Computed values

According to HISS, a film with its surfaces parallel to the (101̄0) planes of CoCuRu (approx. thickness 9 Å, Pd instead of the outermost Cu) (remark: doubtful) has a workfunction of 4.39 eV. According to HSE06 hybrid DFT, the (110) surface of Ru5Pt4 (I4/mmm) (11.5 Å film) has a workfunction of 5.16 eV. According to HSE12s, a HfMoN₂(100) slab (Pnma) (13.6 Å thick) has a workfunction of 4.47 eV. At the r2SCAN meta-GGA level, a film with its surfaces parallel to the (112̄0) planes of FeO₂Pt (slab thickness of about 8 Å, indexed in the ordered cell, Fe atoms nearest the surface replaced with Co) (remark: doubtful: the cells may be in different spin or electronic states, so their differences needn't come from the stated change) shows a workfunction of 4.64 eV.